Calculated properties

* Ni at the Σ5 (001) twist grain boundary in fcc Cu, one segregated atom for every 0.64 nm² of boundary: RPBE (remark: only its sign in r2SCAN was checked against measurements) Rice-Wang change in work of separation per solute atom, solute at its most stable site on either fracture surface (negative if embrittling) -0.03 eV
* In at the Σ5 (001) twist grain boundary in bcc Mo, one segregated atom for every 0.99 nm² of boundary: DFT (PBEsol) (remark: only its sign in r2SCAN was checked against measurements) Rice-Wang change in work of separation per solute atom, solute at its most stable site on either fracture surface (negative if embrittling) -2.07 eV